Computed values

| Formula | Case | Theory | Length of the Co–N bond that is cleaved in the reaction [angstrom] | Mayer bond order (MBO) of the Co–N bond cleaved during the reaction | Length of the H–Cl bond that is cleaved in the reaction [angstrom] | Mayer bond order (MBO) of the H–Cl bond cleaved during the reaction | Distance between the Co and Cl atoms that become bonded in the reaction [angstrom] | Bond order (Mayer) of the Co–Cl bond formed on going from reactants to products |
|---|---|---|---|---|---|---|---|---|
| product complex of the gas-phase protolysis Co(Me-amd)2 + HCl → Co(Me-amd)Cl + HMe-amd | quartet; HMe-amd: N,N'-dimethylacetamidine, Me-amd: N,N'-dimethylacetamidinate | ωB97X-D3(BJ) | 2.04 | 0.49 | 2.16 | 0.18 | 2.25 | 0.73 |